Calculated properties

Q: What does r2SCAN+D3(BJ) give for trigonal Se2SnZn (P3m1, No. 156)?
A: The incompressibility is 29 GPa.

Task: estimate the SevenNet-0 (machine-learned potential) result for orthorhombic NiSi2Zr (Pmn21, No. 31).
Answer: incompressibility 148 GPa

Task: estimate the DFT (PBEsol) result for TaW2N3 (R32) (on the lattice of TaV2N3).
Answer: incompressibility 611 GPa

Task: estimate the PET-MAD-S 1.6 (machine-learned potential) result for trigonal C2Ge2TiW3 (P3m1, No. 156).
Answer: incompressibility 186 GPa